DFT results

| Crystal | Space group | Case | Theory | Result | lab value |
|---|---|---|---|---|---|
| BeZnTe$_{2}$ | Pmc2$_{1}$ | - | HSE | calculated band gap E$_{g}$ 2.41 eV | - |
| low cristobalite (SiO$_{2}$) | - | (101) surface | r²SCAN+rVV10 | surface energy 1.73 J/m^2 | SiO2 (amorphous): mean surface energy 0.259 J/m² (296 K, surface enthalpy, dried precipitated silica gel, heat of solution calorimetry) |